First-principles data

Crystal; Symmetry; Case; Functional; Remark; Result
Cu₂P; P4/nmm, #129; (100) surface plane, film thickness 10.9 Å; DFT (r2SCAN); -; DOS near EF (about ±0.2 eV) 0.346 states/eV per atom
ZnAu₂Sc; Fm3̄m, #225; (110) surface plane, film thickness 9.2 Å; DFT (PBEsol); doubtful; DOS near EF (about ±0.2 eV) 0.559 states/eV per atom
Au₅Ni; C2/m, #12; -; DFT (PBEsol); -; "DOS near EF (about ±0.2 eV) 0.457 states/eV per atom; Voigt–Reuss–Hill shear modulus 29.60 GPa; E_VRH 84.17 GPa; isotropic Poisson ratio (VRH) 0.422; vL (polycrystal) 3.480 km s⁻¹; transverse acoustic velocity vT in polycrystalline form 1.279 km s⁻¹"
Co₆V₇; R3̄m, #166; (101̄1) surface plane, film thickness 11.9 Å; DFT (r2SCAN); -; DOS near EF (about ±0.2 eV) 1.328 states/eV per atom
Hf₄C₂SbAs; P6̄m2, #187; (112̄0) surface plane, film thickness 6.7 Å; DFT (r2SCAN); -; DOS near EF (about ±0.2 eV) 0.505 states/eV per atom
Ni₃Ge; Pmmn, #59; -; TASK; -; DOS near EF (about ±0.2 eV) 0.566 states/eV per atom
Mn3Ga2Al2; -; (100) film, about 8 Å thick (on the ordered crystal's own axes), with Sn for the outermost Al; DFT (LDA); -; "DOS near EF (about ±0.2 eV) 0.609 states/eV per atom; spin polarization around the Fermi energy -15.08 %; maximum local spin moment 3.289 μB"
WVAsP; Pmn2₁, #31; (010) surface plane, film thickness 5.7 Å; rMS-RPBEl; -; DOS near EF (about ±0.2 eV) 0.770 states/eV per atom
HfZr2NbN4; R3m; -; HSE03; -; DOS near EF (about ±0.2 eV) 0.293 states/eV per atom
AlCr₂B₂ MAB phase; -; (100) surface plane, film thickness 7.3 Å; DFT (PBEsol); -; "DOS near EF (about ±0.2 eV) 0.522 states/eV per atom; spin polarization around the Fermi energy 43.40 %; maximum local spin moment 1.879 μB"
FeMnB₂; Amm2, #38; (010) surface plane, film thickness 4.3 Å; DFT (PBEsol); -; "DOS near EF (about ±0.2 eV) 0.802 states/eV per atom; spin polarization around the Fermi energy -35.33 %; maximum local spin moment 2.578 μB"
NiZr₂P₂; P6₃/mmc, #194; (101̄0) surface plane, film thickness 13.0 Å; optPBE-vdW; -; DOS near EF (about ±0.2 eV) 0.374 states/eV per atom